First-principles data

Task: estimate the HSE06+D3(BJ) result for Hf2TiSe3Te3 (P3m1).
Answer: elastic stiffness coefficient c33 63.19 GPa, elastic stiffness coefficient c44 23.04 GPa and νH 0.185

Q: What does DFT-r2SCAN give for Sc4BiSb3Se4 (I4mm)?
A: The lowest optical phonon frequency at Γ (imaginary shown as negative) is 44.72 1/cm.

Task: estimate the r2SCAN+rVV10 result for Nb2Co (I4/mcm) (-3% biaxial strain in the (110) plane).
Answer: average volume per atom 14.9 Å³/atom

Task: estimate the PET-OMat-S (machine-learned potential) result for GaAl4N2As3 (I-4m2).
Answer: formation energy -0.50 eV atom⁻¹

Task: estimate the PET-OMAD-S (machine-learned potential) result for lanthanum zinc germanide (LaZnGe) (P-6m2).
Answer: frequency of the highest optical mode at Γ in the computed cell 241.1 1/cm

Task: estimate the DFT-r2SCAN result for Cs2BaCa2Se4 (C2/m).
Answer: effective mass of electrons 0.32 m0

Q: What does AM05 give for rutile NbO2?
A: The average DOS within approximately ±0.2 eV of the Fermi level is 0.496 states/eV per atom.

Q: What does HSE12s give for orthorhombic ZnSiN2 (Pna21)?
A: The calculated bandgap is 5.11 eV.

Q: What does DFT-r2SCAN give for the Zr-Nb compound ZrNb4 (C2/m) (remark: without LO-TO splitting)?
A: The highest-frequency Γ mode without LO–TO splitting is 167 1/cm.

Task: estimate the MACE-MPA-0 (machine-learned potential) result for Cs2RbNbSe3Te (Cm).
Answer: Hill shear modulus 4.58 GPa, Young's modulus E in the Hill approximation 12.28 GPa, frequency of the highest optical mode at Γ in the computed cell 296.4 1/cm, excess enthalpy over a mechanical mixture of R3m Rb3NbSe3Te and R3m Cs3NbSe3Te -0.014 meV/atom, νH 0.340 and longitudinal wave speed cL in a polycrystal 2.184 km/s

Q: What does DFT-HSE06 give for delafossite AgAlO2 (R-3m) (+1.6% equibiaxial strain in (0001), other strain components zero)?
A: The calculated Eg^dir is 4.232 eV.

Q: What does DFT-r2SCAN give for CdMgZnSSe2 (Cc) (uniaxial strain ε = +1.5% along [010])?
A: The strain-induced change in total energy is 0.990 meV/atom and the uniaxial normal stress (compression negative) is 0.853 GPa.